cubic strontium titanate (Pm$\bar{3}$m, No. 221), +1% equibiaxial strain in (110); PET-OMat-S (machine-learned potential); elastic strain energy 2.599 meV atom⁻¹; ⟨σ$_{∥}$⟩ (tension positive) 3.345 GPa
ZnMg$_{2}$O$_{3}$ (P$\bar{3}$m1, No. 164), +0.5% equibiaxial strain in (11$\bar{2}$0); PBEsol; calculated bandgap energy 3.0 eV
Ga$_{3}$In$_{2}$PAs$_{4}$ (R3m, No. 160); PBEsol; mean atomic volume 24 Å^3/atom
VWTe$_{4}$, atomically thin sheet; BLYP; electron work function 4.5 eV